Bi6TiF22 (P-1) was studied in r²SCAN, where its density equals 6.45 g cm⁻³, its energy relative to the most stable decomposition products equals 40 meV/atom and its cohesive energy per atom equals 4.06 eV atom⁻¹.
LaY3Hf2Ta2N10 (#38) was studied in TASK, where its theoretical min. direct gap minus Eg (TASK mGGA) equals 0.27 eV.